Simulation summary

[r²SCAN] Mn₆S₄SeTe (space group Cm), under uniaxial strain of +1.5% in the [001] direction, other dimensions fixed (remark: not the ground state): highest spin moment of any atom = 4.541 μB
[HISS] KMnCl₃ (space group Pm3̄m), -3% equibiaxial strain in (111): calculated energy band gap = 6.3 eV
[HSE06] CrZrNbN₃ (space group I4mm) (remark: doubtful: it includes the strain energy of another functional's geometry): ΔHf = -1.1 eV atom⁻¹
[MS-PBEl] CdHfRh₄Zn₂ (space group P4/mmm) (remark: doubtful: it includes the strain energy of another functional's geometry): ΔHf = -0.6 eV atom⁻¹
[MACE-MPA-0 (machine-learned potential)] Zr₆GeBi₂ (space group P6̄2m), ordered, space group P6̄2m, 42% unlike pairs: Debye temperature (elastic) = 281.9 K
[PBEsol] Cs2FeF6 (space group P-3m1), spins alternating (10-10) planes: magnetization M = 0.1 μB per atom
[PET-MAD-S 1.6+D3(BJ) (machine-learned potential)] Sn₂H₆Cl₅SeTa (space group Cmc2₁) (remark: without LO-TO splitting): highest Γ-point phonon frequency = 2027 cm-1
[PBEsol] MnAs₂O₆ (space group P3̄1m), UUD spin structure: average nearest-neighbor distance ⟨dNN⟩ = 1.891 Å
[SOGGA] VWO₂ (space group R3̄m): ΔHf = -1.5 eV atom⁻¹
[r²SCAN] NiCdF₆ (space group R3̄), -2% uniaxial strain parallel to [0001]: hole eff. mass (directional harmonic avg.) = 4.372 m0, E_strained − E_unstrained = 0.910 meV atom⁻¹, uniaxial tensile stress (negative in compression) = -1.088 GPa
[GW (G0W0@HSE06)] ordered Sn₀.₅Ge₀.₅O₂ (space group Cmmm): calculated direct band gap = 3.750 eV
[r²SCAN+D3(BJ)] ZrMo₂Se₈ (space group P3̄m1): volume per atom = 28 Å³ per atom
[PET-OMat-S (machine-learned potential)] PuIn3 (space group P4/mmm), +2.4% biaxial strain in the (001) plane (remark: not the ground state): volume per atom = 26 Å³ per atom
[PBEsol] Ba3Ag2P4 (space group C2/m): bulk modulus = 62 GPa
[MACE-MPA-0 (machine-learned potential)] KScTi₂O₆ (space group P4/mmm), 6 GPa: volume per atom = 11 Å³ per atom
[PBEsol] CoLi7 (space group Fm-3m) (remark: not the ground state): volume per atom = 16 Å³ per atom
[LDA] CsCl-type ReAl: bulk modulus = 243 GPa
[r²SCAN] ZnSe (space group P6₃/mmc): ρ = 6.321 g/cm³, average nearest-neighbor distance ⟨dNN⟩ = 2.667 Å, unit-cell edge length a = 3.780 Å, c = 6.128 Å, shortest interatomic distance involving Zn = 2.667 Å; vs measured: ZnSe (sphalerite, F-43m): density 5.28 g/cm³
[PBEsol+DMFT] AgCu2O4 (space group Imma): largest screened d-shell local moment in the paramagnetic phase = 0.260 μB, max. instantaneous d moment = 0.846 μB, mass enhancement m*/m = 1.706
[PBEsol] BaLaFeTiO₆ (space group I4̄) (remark: not the ground state): ΔHf = -2.8 eV atom⁻¹
[r²SCAN] CaLa2Ag6 (space group P6/mmm), -0.8% uniaxial strain along [11-20]: density of states within about 0.2 eV of the Fermi energy = 0.717 states/eV per atom, E_strained − E_unstrained = 0.112 meV atom⁻¹, uniaxial tensile stress (negative in compression) = -0.260 GPa
[PET-OMat-S (machine-learned potential)] FeCdIn₅ (space group Ama2) (remark: without LO-TO splitting): highest Γ-point phonon frequency = 188 cm-1
[PET-OMat-S (machine-learned potential)] BaEuIrZn₆ (space group P3m1) (remark: doubtful: it relaxed to a cell whose proportions differ from the given one's by over 8%): elastic stiffness constant C44 = 12.85 GPa, polycrystalline Poisson's ratio ν (Hill average) = 0.359, longitudinal wave velocity of the polycrystalline aggregate = 2.811 km/s, transverse elastic wave velocity in the polycrystal = 1.319 km/s, Debye temperature (elastic) = 160.0 K
[HSE06+D3] C₈H₆Se₂ (space group P2₁/c), 3 GPa: calculated direct band gap = 3.250 eV, hole eff. mass (directional harmonic avg.) = 1.659 m0